Computed values

| Compound | Case | Theory | Remark | θ_vdW | Diameter of the widest gap between adsorbed molecules [Å] | Mean thickness of the molecular layer, from the surface to each molecule's top atom [Å] |
|---|---|---|---|---|---|---|
| amorphous SiO2 with 4.1 OH per 100 Å² of surface | inhibitor layer of pyrrole (bound by pyrrole + OH* → C4H4N* + H2O), 1.45 nm² supercell, coverage of 0.7 molecules/nm² | r2SCAN+rVV10 | one patch of a glass that a learned potential made; the slab has a lower form; this layer may not form | 0.17 | 10.9 | 2.2 |
| bare Ru(0001) | inhibitor layer of benzoic acid (bound by PhCOOH → C7H5O2* + ½ H2), 1.57 nm² cell, 0.6 molecules per nm² | r2SCAN+rVV10 | - | 0.28 | 8.1 | 2.6 |
| clean Cu(111) surface | inhibitor layer of trichloro(propyl)silane (bound by Si(nPr)Cl3 → SiC3H7Cl2* + Cl*), 1.48 nm² supercell, coverage of 0.7 molecules/nm² | r2SCAN+rVV10 | - | 0.36 | 6.8 | 5.0 |
| amorphous HfO2 with 6.7 OH per 100 Å² of surface | inhibitor layer of butanoic acid (bound by nPrCOOH + OH* → C4H7O2* + H2O), 1.19 nm² supercell, coverage of 0.8 molecules/nm² | r2SCAN+rVV10 | one patch of a glass that a learned potential made | 0.23 | 8.9 | 2.9 |